Relaxed structures from a DFT study of these cases:
- bulk tetragonal (P4mm) BaTiO3; stress-free
- bulk rock-salt VN; stress-free
- a shorted capacitor of tetragonal (P4mm) BaTiO3 (001) between VN(001) electrodes; 16 cation planes thick, ending in TiO2 below and BaO above, rock-salt VN strained to fit the film, abrupt single-domain model

They can include metastable forms, forms that only their symmetry keeps from distorting, and reference structures, such as a clean host or a free molecule. Many lattices were held, and may come from another functional. Learned potentials proposed many of the starting structures, and made any amorphous part.

A periodic stack of film and electrode (8 Ba, 10 N, 24 O, 8 Ti and 10 V atoms), relaxed in r2SCAN+rVV10 with its third lattice vector free:
60
Lattice="3.9652 0 0 0 3.9652 0 1.9826 0 44.1635" pbc="T T T"
Ba 3.965 0 0.026
O 1.983 0 1.959
O 3.965 1.983 1.959
Ti 1.983 1.983 2.113
O 1.983 1.983 3.944
Ba 3.965 0 4.083
O 1.983 0 6.03
O 3.965 1.983 6.03
Ti 1.983 1.983 6.179
O 1.983 1.983 8.011
Ba 3.965 0 8.143
O 1.983 0 10.095
O 3.965 1.983 10.095
Ti 1.983 1.983 10.24
O 1.983 1.983 12.074
Ba 3.965 0 12.203
O 1.983 0 14.157
O 3.965 1.983 14.158
Ti 1.983 1.983 14.301
O 1.983 1.983 16.137
Ba 3.965 0 16.262
O 1.983 0 18.219
O 3.965 1.983 18.219
Ti 1.983 1.983 18.36
O 1.983 1.983 20.198
Ba 3.965 0 20.321
O 1.983 0 22.283
O 3.965 1.983 22.284
Ti 1.983 1.983 22.421
O 1.983 1.983 24.257
Ba 3.965 0 24.382
O 1.983 0 26.377
O 3.965 1.983 26.378
Ti 1.983 1.983 26.507
O 1.983 1.983 28.31
Ba 3.965 0 28.441
N 1.983 0 31.219
N 3.965 1.983 31.228
V 1.983 1.983 31.574
V 3.965 0 31.652
V 1.983 0 33.436
V 3.965 1.983 33.433
N 3.965 0 33.592
N 1.983 1.983 33.561
N 3.965 1.983 35.525
N 1.983 0 35.569
V 3.965 0 35.919
V 1.983 1.983 35.924
V 1.983 0 37.667
N 3.965 0 37.922
N 1.983 1.983 37.923
V 3.965 1.983 38.169
N 1.983 0 39.846
V 3.965 0 40.051
V 1.983 1.983 40.051
N 3.965 1.983 40.102
O 3.965 0 42.049
O 1.983 1.983 42.049
Ti 3.965 1.983 42.221
O 3.965 1.983 44.062

A periodic stack of film and electrode (8 Ba, 10 N, 24 O, 8 Ti and 10 V atoms), relaxed in r2SCAN+rVV10 with its third lattice vector free:
60
Lattice="3.9652 0 0 0 3.9652 0 -1.9826 0 43.7289" pbc="T T T"
Ba 0 0 0.089
O 1.983 0 1.893
O 0 1.983 1.893
Ti 1.983 1.983 2.15
O 1.983 1.983 3.935
Ba 0 0 4.146
O 1.983 0 6.049
O 0 1.983 6.049
Ti 1.983 1.983 6.248
O 1.983 1.983 8.056
Ba 0 0 8.22
O 1.983 0 10.153
O 0 1.983 10.154
Ti 1.983 1.983 10.324
O 1.983 1.983 12.144
Ba 0 0 12.289
O 1.983 0 14.233
O 0 1.983 14.234
Ti 1.983 1.983 14.389
O 1.983 1.983 16.219
Ba 0 0 16.351
O 1.983 0 18.303
O 0 1.983 18.303
Ti 1.983 1.983 18.447
O 1.983 1.983 20.287
Ba 0 0 20.406
O 1.983 0 22.364
O 0 1.983 22.365
Ti 1.983 1.983 22.495
Ba 0 0 24.449
O 1.983 1.983 24.35
O 1.983 0 26.417
O 0 1.983 26.419
Ti 1.983 1.983 26.522
O 1.983 1.983 28.4
Ba 0 0 28.478
O 1.983 0 30.42
O 0 1.983 30.466
Ti 1.983 1.983 30.492
V 1.983 0 32.377
N 0 0 32.522
V 0 1.983 32.52
N 1.983 1.983 32.602
N 1.983 0 34.505
V 0 0 34.557
N 0 1.983 34.672
V 1.983 1.983 34.762
V 1.983 0 36.495
N 0 0 36.753
N 1.983 1.983 36.8
V 0 1.983 36.974
N 1.983 0 38.778
V 0 0 38.871
V 1.983 1.983 38.893
N 0 1.983 39.005
V 1.983 0 40.709
N 0 0 40.999
N 1.983 1.983 41.001
V 0 1.983 41.463
O 0 1.983 43.245
